DFT results

Calculations on a slab cut parallel to the (010) plane of Au3In5Sn (film thickness ~14 Å, {110}-oriented with respect to the parent cubic axes, Sb in place of the outermost In) with LDA (remark: doubtful) yield a density of states within about 0.2 eV of the Fermi level of 0.377 states/eV per atom. With LDA, we obtain for a palladium dopant on a platinum site (Pd(Pt)) (site 3 of 3) in Co3Pt5 (P4/mmm, tetragonal) (x_Pd = 20%) a density of states within about 0.4 eV of the Fermi level of 1.186 states/eV per atom, a spin polarisation near the Fermi level of -48.59 %, a net spin moment of the cell of 7.448 μB and a largest spin moment on one atom of 1.952 μB. Calculations on CdSc2In (C2/m, monoclinic) with r2SCAN yield an elastic Debye temperature of 282.2 K. Calculations on a neutral vacant sulfur site (Va(S)) (next to 1 As and 2 In) in a sheet of InAsS3 (supercell of 20 atoms) with SCAN (remark: doubtful) yield an ionization potential of 5.69 eV. With HSEsol, we obtain for a cadmium dopant on an yttrium site (Cd(Y)) (next to 1 Sn and 5 Te) in Y4SnTe4 (C2/m, monoclinic) (x_Cd = 8.33%) a density of states within about 0.4 eV of the Fermi level of 0.124 states/eV per atom. With r2SCAN, we obtain for Ca2BiSbO6 (R-3) an elastic constant C13 of 76.64 GPa, an elastic constant C33 of 180.1 GPa, an elastic constant C44 of 60.25 GPa and a Poisson's ratio (Hill average) of 0.294. Calculations on Fe3Co (C2/m, monoclinic) with r2SCAN yield a density of states within about 0.4 eV of the Fermi level of 0.449 states/eV per atom, a spin polarisation near the Fermi level of -40.90 % and a largest spin moment on one atom of 2.873 μB. With vdW-DF2, we obtain for Ca4Mg (P-421c, tetragonal) a theoretical band gap of 0.00 eV. With PBEsol, we obtain for BeZnSn2As4 (I-4) (remark: without LO-TO splitting) a highest zone-center phonon of 513 cm-1. Calculations on a germanium dopant on a gallium site (Ge(Ga)) in Pt2AgGa (P4/mmm, tetragonal) (site fraction 1/8) with r2SCAN+SOC yield a substitution energy of 1.03 eV. Calculations on an arsenic dopant on a tin site (As(Sn)) (8-fold site) in Y2Sc4Sn3O2 (I4/mmm, tetragonal) (site fraction 1/9) with LDA (remark: doubtful: it includes the strain energy of another functional's geometry) yield a substitution energy of -1.37 eV. With PBEsol, we obtain for the (100) surface of PrCoGe3 (I4mm) (4.2 Å film) (remark: doubtful) a magnetic moment of 0.31 μB/atom.